DFT results

r2SCAN meta-GGA predicts that W₃Nb₂Ta₄ (space group P3̄m1) has a lightness in the CIE L*a*b* color space of 78, a CIE 1976 a* coordinate of 0.00, a yellowness (b*) of 2 and a colour coordinate C* (CIELAB) of 2. r2SCAN meta-GGA predicts that Y3Zn9Al2 (space group Immm) has a lightness in the CIE L*a*b* color space of 80, a CIE 1976 a* coordinate of -1, a yellowness (b*) of 1 and a colour coordinate C* (CIELAB) of 1. r2SCAN meta-GGA predicts that Pt₂PrB₂C (space group I4/mmm) has a lightness in the CIE L*a*b* color space of 70, a CIE 1976 a* coordinate of 0.00, a yellowness (b*) of 1 and a colour coordinate C* (CIELAB) of 1. r2SCAN meta-GGA gives GaPdCoSc (space group F4̄3m) a lightness in the CIE L*a*b* color space of 76, a CIE 1976 a* coordinate of -7, a yellowness (b*) of 9 and a colour coordinate C* (CIELAB) of 12. r2SCAN meta-GGA predicts that ZnAgMg₃ (space group Cmcm) has a lightness in the CIE L*a*b* color space of 93, a CIE 1976 a* coordinate of 2, a yellowness (b*) of -1 and a colour coordinate C* (CIELAB) of 2. r2SCAN meta-GGA gives Mg2Pt3Zn4 (space group C2/m) a lightness in the CIE L*a*b* color space of 81, a CIE 1976 a* coordinate of -1, a yellowness (b*) of 9 and a colour coordinate C* (CIELAB) of 9. r2SCAN meta-GGA gives Al₄RuY₂Ge₂ (space group I4/mmm) a lightness in the CIE L*a*b* color space of 71, a CIE 1976 a* coordinate of 2, a yellowness (b*) of 1 and a colour coordinate C* (CIELAB) of 3. r2SCAN meta-GGA gives Ir₅MnTi₄ (space group P4/mmm) a lightness in the CIE L*a*b* color space of 77, a CIE 1976 a* coordinate of 0.00, a yellowness (b*) of -2 and a colour coordinate C* (CIELAB) of 2. r2SCAN meta-GGA predicts that Au5Al (space group Cmmm) has a lightness in the CIE L*a*b* color space of 82, a CIE 1976 a* coordinate of 3, a yellowness (b*) of 8 and a colour coordinate C* (CIELAB) of 8. r2SCAN meta-GGA gives tetragonal RuNb a lightness in the CIE L*a*b* color space of 80, a CIE 1976 a* coordinate of -2, a yellowness (b*) of -4 and a colour coordinate C* (CIELAB) of 4. r2SCAN meta-GGA gives Al₂AuBa (space group R3m) a lightness in the CIE L*a*b* color space of 70, a CIE 1976 a* coordinate of -2, a yellowness (b*) of -2 and a colour coordinate C* (CIELAB) of 3. r2SCAN meta-GGA gives YPt4 (space group Imma) a lightness in the CIE L*a*b* color space of 81, a CIE 1976 a* coordinate of 1, a yellowness (b*) of 2 and a colour coordinate C* (CIELAB) of 3. r2SCAN meta-GGA predicts that GaRh₄Mg₂Ge (space group P4/mmm) has a lightness in the CIE L*a*b* color space of 76, a CIE 1976 a* coordinate of -1, a yellowness (b*) of 2 and a colour coordinate C* (CIELAB) of 3. r2SCAN meta-GGA predicts that Nb₃CaS₆ (space group P6₃22) has a lightness in the CIE L*a*b* color space of 66, a CIE 1976 a* coordinate of -2, a yellowness (b*) of -4 and a colour coordinate C* (CIELAB) of 5. r2SCAN meta-GGA gives Ga₅AuMg₆ (space group Cmmm) a lightness in the CIE L*a*b* color space of 94, a CIE 1976 a* coordinate of -2, a yellowness (b*) of 21 and a colour coordinate C* (CIELAB) of 21. r2SCAN meta-GGA gives Al₃Pd₂Y₂ (space group C2/m) a lightness in the CIE L*a*b* color space of 78, a CIE 1976 a* coordinate of 2, a yellowness (b*) of 4 and a colour coordinate C* (CIELAB) of 5.